First-principles data

* orthorhombic Ge₃C (space group Imm2): DFT-LDA transverse elastic wave velocity in the polycrystal 2.704 km s⁻¹, Θ_D (elastic) 354.3 K
* orthorhombic Zr₃Ru (space group Immm): GGA-PBEsol transverse elastic wave velocity in the polycrystal 2.681 km s⁻¹, Θ_D (elastic) 332.2 K
* orthorhombic ordered Ba₀.₅Sr₀.₅IBr (space group Pmn2₁): PET-OMat-S (machine-learned potential) transverse elastic wave velocity in the polycrystal 1.437 km s⁻¹, Θ_D (elastic) 144.2 K
* monoclinic ordered Cs₀.₇₅Rb₀.₂₅Br₂ (space group Cm): PET-OMat-S+D3(BJ) (machine-learned potential) transverse elastic wave velocity in the polycrystal 0.893 km s⁻¹, Θ_D (elastic) 84.37 K
* triclinic ordered Nb₄Mo₀.₅W₀.₅ (space group P1̄): PET-OMat-S (machine-learned potential) transverse elastic wave velocity in the polycrystal 1.502 km s⁻¹, Θ_D (elastic) 195.2 K
* trigonal ordered AlAs₀.₂₅P₀.₇₅ (space group P3m1): GGA-PBEsol transverse elastic wave velocity in the polycrystal 3.950 km s⁻¹, Θ_D (elastic) 474.7 K
* rhombohedral ordered In₀.₈Al₀.₂As₀.₂P₀.₈ (space group R3m): GGA-PBEsol transverse elastic wave velocity in the polycrystal 2.680 km s⁻¹, Θ_D (elastic) 305.0 K
* triclinic VCr₃SeS₅ (space group P1): MACE-MPA-0 (machine-learned potential) (remark: not the ground state) transverse elastic wave velocity in the polycrystal 3.291 km s⁻¹, Θ_D (elastic) 412.3 K
* tetragonal ordered In₀.₂₅Ga₀.₂₅Al₀.₅Sb (space group P4̄2m): GGA-PBEsol transverse elastic wave velocity in the polycrystal 2.331 km s⁻¹, Θ_D (elastic) 248.1 K
* monoclinic ordered Mg₀.₆Zn₀.₄Se (space group C2/m): GGA-PBEsol transverse elastic wave velocity in the polycrystal 2.909 km s⁻¹, Θ_D (elastic) 357.1 K
* monoclinic PbH₄O₂BrCl (space group Cm): GGA-PBEsol transverse elastic wave velocity in the polycrystal 0.845 km s⁻¹, Θ_D (elastic) 106.1 K
* orthorhombic ordered Ba₁.₅Sr₁.₅Zn (space group Immm): PET-MAD-S 1.6 (machine-learned potential) transverse elastic wave velocity in the polycrystal 1.524 km s⁻¹, Θ_D (elastic) 141.7 K
* rhombohedral Pd₂PtTe₆ (space group R3̄): PET-OMAD-S (machine-learned potential) transverse elastic wave velocity in the polycrystal 1.839 km s⁻¹, Θ_D (elastic) 213.1 K
* tetragonal EuFeGe₃ (space group I4mm): GGA-PBEsol transverse elastic wave velocity in the polycrystal 2.407 km s⁻¹, Θ_D (elastic) 306.4 K
* tetragonal CrCoPd₂ (space group P4/mmm): HISS (remark: doubtful: it relaxed to a cell whose proportions differ from the given one's by over 8%) transverse elastic wave velocity in the polycrystal 1.891 km s⁻¹, Θ_D (elastic) 258.5 K
* orthorhombic BeCd₃SeTe₃ (space group Pmm2): GGA-PBEsol transverse elastic wave velocity in the polycrystal 1.731 km s⁻¹, Θ_D (elastic) 187.8 K
* orthorhombic TaNb₄Mo (space group Cmmm): MACE-MPA-0 (machine-learned potential) transverse elastic wave velocity in the polycrystal 1.752 km s⁻¹, Θ_D (elastic) 226.9 K
* orthorhombic Na₂HgBr₃Cl (space group Amm2): GGA-PBEsol transverse elastic wave velocity in the polycrystal 1.354 km s⁻¹, Θ_D (elastic) 147.0 K
* MoW2Rh5 (space group Amm2): MACE-MPA-0 (machine-learned potential) transverse elastic wave velocity in the polycrystal 3.197 km s⁻¹, Θ_D (elastic) 434.9 K
* Ta2Nb2W4BC3 (space group Cm): PET-OMat-S (machine-learned potential) transverse elastic wave velocity in the polycrystal 2.921 km s⁻¹, Θ_D (elastic) 408.4 K
* orthorhombic Al₂B₄N₃P₃ (space group C222): r²SCAN transverse elastic wave velocity in the polycrystal 6.322 km s⁻¹, Θ_D (elastic) 960.3 K
* monoclinic AlB₃PNAs₂ (space group Cm): HSE transverse elastic wave velocity in the polycrystal 5.168 km s⁻¹, Θ_D (elastic) 729.1 K
* triclinic ordered Mg₀.₅Cd₀.₅Se₀.₂₅S₀.₇₅ (space group P1): GGA-PBEsol transverse elastic wave velocity in the polycrystal 2.020 km s⁻¹, Θ_D (elastic) 235.9 K
* cubic FeGa₂ (space group Fm3̄m): DFT-LDA (remark: not the ground state; doubtful) transverse elastic wave velocity in the polycrystal 2.472 km s⁻¹, Θ_D (elastic) 340.5 K